formula & case & functional & remark & result \\
\hline
F/Ir(100) adlayer system with atomic F & surface cell area 1.19 nm² & r2SCAN+rVV10//rev-vdW-DF2 & - & integral formation energy per adsorbate at 15.9 nm⁻², referred to gaseous F$_{2}$ -2.51 eV; integral formation energy per adsorbate at 18.5 nm⁻², referred to gaseous F$_{2}$ -2.27 eV; integral formation energy per adsorbate at 21.0 nm⁻², referred to gaseous F$_{2}$ -1.97 eV \\
adlayer of CuCp on Al/Cu-terminated η2-CuAl(001) (axes b < c < a) & surface cell area 1.23 nm² & RPBE//rev-vdW-DF2 & not checked against measurements & average formation energy per adsorbate at a coverage of 0.8 nm⁻², relative to bulk Cu and gas-phase CH$_{4}$ and H$_{2}$ 6.39 eV; average formation energy per adsorbate at a coverage of 1.6 nm⁻², relative to bulk Cu and gas-phase CH$_{4}$ and H$_{2}$ 6.51 eV; average formation energy per adsorbate at a coverage of 2.4 nm⁻², relative to bulk Cu and gas-phase CH$_{4}$ and H$_{2}$ 6.57 eV; average formation energy per adsorbate at a coverage of 3.2 nm⁻², relative to bulk Cu and gas-phase CH$_{4}$ and H$_{2}$ 6.66 eV; average formation energy per adsorbate at a coverage of 4.1 nm⁻², relative to bulk Cu and gas-phase CH$_{4}$ and H$_{2}$ 7.10 eV; average formation energy per adsorbate at a coverage of 4.9 nm⁻², relative to bulk Cu and gas-phase CH$_{4}$ and H$_{2}$ 7.39 eV \\